Calculated properties

Stillinger-Weber (force field) run on ordered ZnTe₀.₂₅Se₀.₇₅ (P4̄3m) finished: wavenumber of the lowest-lying optical phonon at the Brillouin zone centre (negative if imaginary) = 106.6 cm-1
PET-MAD-S 1.6+D3(BJ) (machine-learned potential) run on Cd₃S₂Se (P3m1), -2% biaxial strain in the (0001) plane finished: wavenumber of the lowest-lying optical phonon at the Brillouin zone centre (negative if imaginary) = 28.50 cm-1
r2SCAN meta-GGA run on zinc-blende HgSe (F4̄3m), +4.5% biaxial strain in the (001) plane finished: wavenumber of the lowest-lying optical phonon at the Brillouin zone centre (negative if imaginary) = 99.17 cm-1
PET-OMAD-S (machine-learned potential) run on ordered GaP₀.₅Sb₀.₅ (P4̄m2), +2% biaxial strain in the (001) plane finished: wavenumber of the lowest-lying optical phonon at the Brillouin zone centre (negative if imaginary) = 74.89 cm-1
DFT (PBE) run on 4H-ZnS, started as P63mc finished: wavenumber of the lowest-lying optical phonon at the Brillouin zone centre (negative if imaginary) = 53.79 cm-1, average ε∞ = 5.886, directionally averaged long-wavelength refractive index = 2.426, linear birefringence (e-ray index minus o-ray index) = 0.010; vs experiment: ZnS (phase not stated): electronic permittivity 5.2; ZnS (wurtzite, P63mc): size of the birefringence 0.02; ZnS (zincblende, F-43m): refractive index 2.25 (at 10600 nm)
r2SCAN meta-GGA run on CuP₂ (P2₁/c), +2.4% uniaxial strain along [010] finished: wavenumber of the lowest-lying optical phonon at the Brillouin zone centre (negative if imaginary) = 87.34 cm-1
r2SCAN meta-GGA run on HfSc₃N₄ (Pm3̄m) finished: wavenumber of the lowest-lying optical phonon at the Brillouin zone centre (negative if imaginary) = 198.3 cm-1
r2SCAN meta-GGA run on ordered W₀.₅Mo₀.₅N (P6₃/mmc), +1.5% biaxial strain in the (0001) plane finished: wavenumber of the lowest-lying optical phonon at the Brillouin zone centre (negative if imaginary) = 76.84 cm-1
GFN1-xTB (tight binding) run on InAlPAs (P3m1) finished: wavenumber of the lowest-lying optical phonon at the Brillouin zone centre (negative if imaginary) = 17.56 cm-1
MACE-MPA-0 (machine-learned potential) run on Ni₃InBi (P6̄m2) finished: wavenumber of the lowest-lying optical phonon at the Brillouin zone centre (negative if imaginary) = 49.77 cm-1
SevenNet-l3i5 (machine-learned potential) run on Ba2SnNbO6 (P4/mmm) finished: wavenumber of the lowest-lying optical phonon at the Brillouin zone centre (negative if imaginary) = 74.36 cm-1
revPBE+D3(BJ) run on ZnGeN2 (R3m), +2.25% shear strain between [11-20] and [1-100] finished: wavenumber of the lowest-lying optical phonon at the Brillouin zone centre (negative if imaginary) = 116.9 cm-1